Ir(CO)(ads) on IrSi(011) (b < a < c setting) with outermost Si layer was studied in RPBE//rev-vdW-DF2 (remark: the same calculation in rev-vdW-DF2 missed its lab check), where its formation energy (against Ir(s), CH4(g), H2O(g) and H2(g)) equals 1.61 eV. Within HSE06 (relaxed in HSE06), interstitial F in a non-crystalline In-Ga-Zn mixed oxide (In:Ga:Zn = 1:2:1 by moles of metal) (at a site where it rests at charge -1 as a fluoride ion, with F bonded to Ga at 2.10 Å, In at 2.23 Å, In at 2.26 Å, Fermi level at the conduction band minimum, against ½F2) (remark: a learned potential made the glass; not checked against measurements; one site in one model) is found to have a formation energy (charge -1) of -3.09 eV. Within DD-PBE0, interstitial fluorine in amorphous gallium zinc oxide (Ga:Zn = 1:5) (at a site where it rests at charge -1 as a fluoride ion, with F bonded to Zn at 2.03 Å, Zn at 2.05 Å, Fermi level at the conduction band minimum, against ½F2) (remark: a learned potential made the glass; not checked against measurements; one site in one model) is found to have a formation energy (charge -1) of -3.72 eV. N on O's site in amorphous In-Ga-Zn oxide (In:Ga:Zn = 2:1:1) (at an O site originally bonded to Zn at 1.98 Å, In at 2.07 Å, In at 2.15 Å, In at 2.28 Å, Fermi level at the conduction band minimum, against ½N2 and ½O2) was studied in DFT-HSE06 (remark: a learned potential made the glass; not checked against measurements, and a related check on crystals missed; a single hole may be bound too weakly; one site in one model), where its formation energy (charge 0) equals 5.09 eV.